Calculated properties

Compound & Space group & Case & Method & Result \\
\hline
SiH3 adsorbed on Mo(110) precovered with 2.7 N(CH3)2 per nm² & - & 1.12 nm² cell & rev-vdW-DF2 & net Bader charge on the adsorbate -0.68 e; work function change on adsorption 0.03 eV; highest harmonic wavenumber of the adsorbate 2106 cm-1 \\
PtCd & P4/mmm & - & DFT-PBEsol & lattice constant a 2.944 Å; lattice constant c 3.837 Å \\